Q: What does r²SCAN give for CrNaP2S6 (100) (P2_1/c)?
A: The E_vac − E_VBM is 6.5 eV.

Q: What does r²SCAN give for the (10-10) surface plane of bismuth phosphate (BiPO4) (P31m)?
A: The E_vac − E_VBM is 6.4 eV.

Task: estimate the r2SCAN+rVV10 result for the (110) surface of K2Sn2Se3 (P213).
Answer: E_vac − E_VBM 4.7 eV

Q: What does r2SCAN+rVV10 give for ordered Cd0.5Zn0.5Te (110) (I-42d)?
A: The E_vac − E_VBM is 5.5 eV.

Task: estimate the r²SCAN result for InNaS2 (001) (P-4m2).
Answer: E_vac − E_VBM 4.4 eV

Task: estimate the r²SCAN result for BC3N (11-20) (R3m).
Answer: E_vac − E_VBM 5.3 eV

Task: estimate the r2SCAN+rVV10 result for K3Te3Ti (001) (Cmce).
Answer: E_vac − E_VBM 2.9 eV

Task: estimate the r²SCAN result for BaO3Re (100) (C2/m).
Answer: E_vac − E_VBM 2.8 eV

Q: What does r²SCAN give for the (101) surface of KGaO2 (I-42d)?
A: The E_vac − E_VBM is 3.7 eV.

Task: estimate the r²SCAN result for the (110) surface of BiO2 (C2/c).
Answer: E_vac − E_VBM 5.1 eV

Task: estimate the r2SCAN+rVV10 result for pyrite-type osmium diselenide (100).
Answer: E_vac − E_VBM 5.0 eV

Q: What does r²SCAN give for Be23N22Si5 (010) (Pmm2)?
A: The E_vac − E_VBM is 5.7 eV.

Task: estimate the r²SCAN result for the (100) surface of YFeSiO5 (C2/c).
Answer: E_vac − E_VBM 5.7 eV

Task: estimate the r²SCAN result for Cl10H12N3Ta3 (10-11) (R-3m).
Answer: E_vac − E_VBM 4.2 eV

Task: estimate the r²SCAN result for Nb4O17Tc2 (0001) (P321).
Answer: E_vac − E_VBM 7.7 eV

Task: estimate the r²SCAN result for BeO3Si (0001) (R-3).
Answer: E_vac − E_VBM 7.2 eV

Task: estimate the r²SCAN result for the (010) surface of BeAl2SiN4 (Pc).
Answer: E_vac − E_VBM 5.8 eV

Task: estimate the r2SCAN+U result for the (001) surface of NiFe2O4 (Pmma).
Answer: E_vac − E_VBM 7.4 eV

Task: estimate the r²SCAN result for the (110) surface plane of yttrium orthovanadate (YVO4) (P2_1/c).
Answer: E_vac − E_VBM 7.5 eV

Task: estimate the r²SCAN result for the (101) surface plane of lithium phosphate (Li3PO4) (I-42m).
Answer: E_vac − E_VBM 6.1 eV

Task: estimate the r2SCAN+rVV10 result for the (100) surface of C12H8N4S2 (P21/c).
Answer: E_vac − E_VBM 3.7 eV